Task: estimate the r²SCAN result for the monoclinic Sr3Ge2N2(100) surface [P21/m, No. 11].
Answer: γ_surf 0.78 J/m²

Task: estimate the r²SCAN result for the orthorhombic CdSiN2(210) surface [Pna21, No. 33].
Answer: γ_surf 1.82 J/m²

Task: estimate the r²SCAN result for the (100) surface of CdTiO3 [Pna21].
Answer: γ_surf 1.03 J/m²

Q: What does r2SCAN+rVV10 give for the monoclinic Cu2TeS2(20-1) surface [C2/m, No. 12] (remark: perhaps lowered by a distortion)?
A: The γ_surf is 0.18 J/m².

Q: What does r²SCAN give for the hexagonal LuMn3B2(21-30) surface [P6/mmm, No. 191]?
A: The γ_surf is 2.30 J/m².

Q: What does r2SCAN+rVV10 give for the trigonal Al2SeS(10-11) surface [P3m1, No. 156] (remark: perhaps lowered by a distortion)?
A: The γ_surf is 0.20 J/m².

Task: estimate the r²SCAN result for the tetragonal GdV2O4(213) surface [I41/amd, No. 141].
Answer: γ_surf 1.51 J/m²

Q: What does r²SCAN give for the orthorhombic ErNiSn4(010) surface [Cmmm, No. 65] (NM calculation)?
A: The γ_surf is 0.80 J/m².

Q: What does r²SCAN give for the monoclinic CuCd2InS4(001) surface [Cm, No. 8]?
A: The γ_surf is 0.39 J/m².

Q: What does r2SCAN+rVV10 give for the monoclinic CaGa2O4(001) surface [P21, No. 4]?
A: The γ_surf is 1.31 J/m².

Q: What does r²SCAN give for the orthorhombic La2HfO5(110) surface [Pnma, No. 62]?
A: The γ_surf is 0.96 J/m².

Task: estimate the r²SCAN result for the monoclinic La3Cu2In3(311) surface [C2/m, No. 12].
Answer: γ_surf 0.86 J/m²

In experiments on WC (P-6m2), the mean surface energy is 2.8 J/m².
Task: estimate the r²SCAN result for the alpha-WC(20-21) surface.
Answer: γ_surf 3.92 J/m²

Q: What does r²SCAN give for the (130) surface of Nb7Mo2 [Immm]?
A: The γ_surf is 2.63 J/m².

Task: estimate the r²SCAN result for the orthorhombic SrSn3Se4(221) surface [Cmmm, No. 65].
Answer: γ_surf 0.24 J/m²

Q: What does r²SCAN give for the orthorhombic MgCd2O3(110) surface [Cmc21, No. 36]?
A: The γ_surf is 1.12 J/m².

Q: What does r²SCAN give for the rhombohedral Mg13Ir3(13-41) surface [R-3c, No. 167]?
A: The γ_surf is 1.06 J/m².

Task: estimate the r²SCAN result for the (114) surface of MoB [I41/amd].
Answer: γ_surf 3.06 J/m²

Q: What does r²SCAN give for the cubic CsAlO2(331) surface [Fd-3m, No. 227]?
A: The γ_surf is 1.13 J/m².

Task: estimate the r²SCAN result for the triclinic V5C2(001) surface [P-1, No. 2].
Answer: γ_surf 3.05 J/m²

Task: estimate the r²SCAN result for the tetragonal Cu2CdSiS4(001) surface [I-42m, No. 121] (remark: may be polar).
Answer: γ_surf 1.31 J/m²

Task: estimate the r²SCAN result for the tetragonal LaAlGe(101) surface [I41md, No. 109].
Answer: γ_surf 1.11 J/m²

Task: estimate the r²SCAN result for the hexagonal YZnGe(10-13) surface [P63/mmc, No. 194].
Answer: γ_surf 1.31 J/m²

Q: What does r²SCAN give for the tetragonal Tm2CdGe2(210) surface [P4/mbm, No. 127]?
A: The γ_surf is 1.20 J/m².

Task: estimate the r²SCAN result for the monoclinic Cu2CdGeTe3Se(001) surface [Cm, No. 8] (remark: may be polar).
Answer: γ_surf 0.77 J/m²

Q: What does r2SCAN+rVV10 give for the monoclinic Ag2CdSiS4(110) surface [Pc, No. 7]?
A: The γ_surf is 0.43 J/m².

Q: What does r2SCAN+rVV10 give for the (011) surface of Cs2Cd3Te4 [Ibam]?
A: The γ_surf is 0.35 J/m².

Task: estimate the r²SCAN result for the tetragonal Cu3AsS4(102) surface [I-42m, No. 121].
Answer: γ_surf 0.35 J/m²

Q: What does r²SCAN give for the monoclinic BaWN3(100) surface [C2/m, No. 12] (remark: may be polar)?
A: The γ_surf is 0.83 J/m².

Task: estimate the r²SCAN result for the tetragonal TiVFe6(101) surface [P4/mmm, No. 123].
Answer: γ_surf 2.62 J/m²

Task: estimate the r²SCAN result for the thiospinel CuTi2S4(310) surface [Fd-3m, No. 227].
Answer: γ_surf 0.69 J/m²

Q: What does r²SCAN give for the orthorhombic La2Pd2Al(110) surface [Immm, No. 71]?
A: The γ_surf is 0.99 J/m².